Computed values

Formula  Space group  Case  Functional  Result
Hg₅O₄Br₂  Ibam, no. 72  neutral Br-on-Hg antisite (site 3 of 3), 44-atom supercell  HSE  computed maximum gap around the Fermi energy 0.863 eV; computed gap between the highest occupied and lowest unoccupied levels 0.863 eV; net spin magnetization integrated over the cell 1 μ_B; maximum site-projected spin moment 0.282 μ_B
InGa₂AlAs₄  Pmm2, no. 25  -  evGW@r²SCAN  computed maximum gap around the Fermi energy 1.360 eV; computed gap between the highest occupied and lowest unoccupied levels 1.360 eV